Simulation summary

## non-crystalline InGaZnO4 formed by cooling at 3 kelvin per picosecond, Ga atom (bonded to 5 O; 3.99 Å from the defect) at an O vacancy with one H 2.3 Å away (charge -1; as H on metal; the missing O was bonded to 2 In and 1 Ga; the metals nearest to the vacant site are Ga at 1.4 Å, In at 1.8 Å, In at 2.2 Å, Ga at 3.3 Å and Zn at 3.5 Å)
HSE06 on r2SCAN geometries results
remark: such values missed their lab check; a learned potential made the glass; metals trap two of the electrons, and in HSE06 such forms are almost never as stable as charge +1
quadrupole coupling C_Q of ⁷¹Ga: -10.8 MHz

## a-GaZnO (Ga:Zn = 1:2), O atom (bonded to 1 Ga and 3 Zn; 2.76 Å from the defect) at an O vacancy with one H 3.9 Å away (charge -1; as H on metal; the missing O was bonded to 1 Ga and 3 Zn; the metals nearest to the vacant site are Zn at 1.5 Å, Zn at 1.6 Å, Zn at 1.8 Å, Zn at 2.0 Å and Zn at 3.3 Å)
DFT-r2SCAN results
remark: such values missed their lab check; a learned potential made the glass; metals trap two of the electrons, and in HSE06 such forms are almost never as stable as charge +1
quadrupole coupling C_Q of ¹⁷O: -1.91 MHz
field-gradient asymmetry η: 0.89

## OH-terminated α-Al2O3(0001) with 15.3 bridging OH nm⁻², band of the O-H stretch of hydrogen-bonded OH bonded to two Al (the lower in wavenumber of 2 such; one mode per cell) at the reacting site after the step O-H* + O-HfCl3* → (O)2HfCl2* + HCl (earlier: HfCl4 binds at O-H and loses Cl as HCl), 1.4 nm² supercell
rev-vdW-DF2 results
remark: not checked against measurements; the product may have lower forms
infrared intensity (per cell, field normal to the surface): 98 km/mol

## o-HfO2 [Pca2_1, No. 29], nitrogen replacing oxygen neighboring silicon replacing hafnium (NO–SiHf), q = 0, S = 1/2, 3-fold coordinated O site with a mean Hf–O distance of 2.10 Å, approximate C1 symmetry
DFT-HSE06 results
remark: this charge is never the stable one; the electron may be partly the host's own
net spin on all the Hf atoms: -0.01 electrons
net spin on all the N atoms: 0.85 electrons
net spin on all the O atoms: 0.17 electrons
net spin on all the Si atoms: -0.01 electrons

## MgO [Fm-3m, No. 225], boron replacing magnesium neighboring sodium replacing magnesium (BMg–NaMg), charge -1, spin 1/2, about Cs symmetry, nucleus: O with 5 Mg at 1.95 to 2.05 Å, 2.75 Å from the atom with the most spin, mean of 2 alike
r2SCAN on HSE06 geometries results
quadrupole coupling eQVzz/h of ¹⁷O: 1.66 MHz
net spin on the atom (in its Voronoi cell): 0.042 electrons

## the aqueous conversion of [BaF(H2O)7]⁺ (distorted dodecahedral, singlet) to [BaF(H2O)6]⁺ (pentagonal bipyramidal, singlet), balanced by liquid water
PBE0-D3(BJ)/SMD//B3LYP-D4 with no outer waters results
remark: not checked against measurements
standard Gibbs energy change at 25 °C: -8.0 kJ/mol

## gas-phase protolysis Ru(C2H5)Cp(CO)2 + CH3CH2OH → Ru(CH3CH2O)(C2H5)(CO)2 + CpH
ωB97X-D3(BJ) results
Ru-O distance (new bond in the first product): 1.89 Å
Ru-O Mayer bond order (new bond in the first product): 0.69
Hirshfeld charge on the Ru in the first product: 0.44 e
H-C distance (new bond in the second product): 1.11 Å
H-C Mayer bond order (new bond in the second product): 0.92

## bare rutile SnO2(110), ordered monolayer of the carboxylic acid C13H23F3O2 (R-COOH → RCOO* + H*, R = 12,12,12-trifluorododecyl, H* on a surface anion), 3.11 molecules per nm², 2 per cell
rev-vdW-DF2 results
remark: this kind of calculation missed its lab check; sensitive to the slab's thickness; such tilts were far too large
mean tilt of the tails from the surface normal: 56 degrees